When N_i at the C54-TiSi2(001)/TiN(111) CSL interface (Ti-terminated TiN) (most stable site, one solute atom per 1.38 nm², matched at 7:19 surface cells, rotated by 4.2°, TiN strained by -3.1% and -3.6%, with a the shortest axis and c the longest) is calculated with r²SCAN (remark: an idealized interface, with no sites tried inside the TiN; may not be fully relaxed; the host has moments that may be an artifact; the interface was relaxed in a higher electronic state), the shortest N-Si distance from the solute is 1.85 Å, the shortest N-Ti distance from the solute is 1.93 Å, the Bader charge of the N solute is -1.96 e and the Voronoi volume of the N solute is 9.4 Å³.